First-principles data

CsPd<sub>2</sub>Pb<sub>3</sub> intermetallic (P-6m2), (0001) face, another cut by r²SCAN+rVV10 -> surface energy 0.7 J/m²
Ba<sub>2</sub>CdB<sub>6</sub>O<sub>12</sub>(10-14) slab (R-3) by r²SCAN+rVV10 -> surface energy 0.8 J/m²
PtBe intermetallic (Cmcm), (010) face by DFT-PBE -> surface energy 1.5 J/m²
LaNi<sub>2</sub>B<sub>2</sub>C(110) slab (I4/mmm), no spin by DFT (r2SCAN) -> surface energy 1.6 J/m²
Ba<sub>2</sub>IrAu intermetallic (Fm-3m), (110) face by DFT-PBE -> surface energy 0.4 J/m²
LiAl<sub>2</sub>PN<sub>4</sub>(110) slab (I-42m) by DFT (r2SCAN) -> surface energy 2.4 J/m²
LaScRu4 (P-3m1), (0001) surface by DFT-PBE -> surface energy 1.2 J/m²
Sr3Ir4Sn4 (I-43m), (310) surface by r²SCAN+rVV10 -> surface energy 1.4 J/m²
inverse perovskite Ba<sub>3</sub>SiO(001) slab by r²SCAN+rVV10 -> surface energy 0.6 J/m²
1T-LiTiS2 (P-3m1), (01-12) surface by DFT-PBE -> surface energy 0.4 J/m²
TlCl3 (Cmcm), (001) surface by r²SCAN+rVV10 (remark: perhaps lowered by a distortion) -> surface energy 0.1 J/m²
LaYRu<sub>3</sub>Ir intermetallic (P-3m1), (0001) face, another cut by DFT-PBE -> surface energy 1.3 J/m²
Ta2MoSn (Fm-3m), (311) surface by r²SCAN+rVV10 -> surface energy 1.8 J/m²
SrRh2Ge2 (I4/mmm), (103) surface by DFT (r2SCAN) -> surface energy 1.1 J/m²
Pt<sub>5</sub>Si<sub>2</sub> (platinum silicide) (I4/mcm), (114) face by DFT (r2SCAN) -> surface energy 1.7 J/m²
NiAs-type PtSn (P63/mmc), (20-21) surface by DFT-PBE -> surface energy 1.0 J/m²